Simulation summary

RhAl₃ intermetallic in Pm3̄m, neutral V_Rh, 32-atom cell, Rh-rich growth conditions by DFT-PBE (remark: doubtful: it includes the strain energy of another functional's geometry) → formation enthalpy 2.26 eV